barium cadmium sulfide BaCd₂S₃ in #71 by DFT (r2SCAN) -> lowest optical phonon at the zone centre (negative if imaginary) -127.5 cm⁻¹, mean electronic relative permittivity 6.645, long-wavelength refractive index (mean over directions) 2.578
Cu2ZnSiS4 in Pc, +2.4% biaxial strain in the (100) plane by hybrid DFT (HSE06) -> theoretical band gap 2.9 eV; vs observed: unstrained Cu2ZnSiS4 (orthorhombic, wurtzite-derived, Pmn21): band gap 3.25 eV
MnSe2 in P-3m1, on the lattice of MnS2 by PBEsol+SOC -> net magnetic moment 0.8 μB/atom; vs observed: MnSe2 (P-3m1): saturation moment per atom 1.3 μB (monolayer, film, approximate, MBE-grown on GaSe-seeded GaAs)
ordered In₀.₇₅Al₀.₂₅As₀.₂₅Sb₀.₇₅ in #160 by hybrid DFT (HSE06) -> volume 32 Å³/atom
In3Al2GaN6 in C2/m by DFT-PBEsol -> transverse speed of sound in a polycrystal 4.154 km/s, elastic Debye temperature 625.1 K
AgCuZnPbTe₄ in #82 by DFT (r2SCAN) (remark: without LO-TO splitting) -> highest zone-center phonon frequency 180 cm-1
MgInGaO4 in R3m, -2% biaxial strain in the (0001) plane by WC -> theoretical smallest direct gap 2.296 eV
Hf-Ir-Cu compound HfIr₂Cu in #123 by MACE-MPA-0 (machine-learned potential) -> formation energy -0.6 eV/atom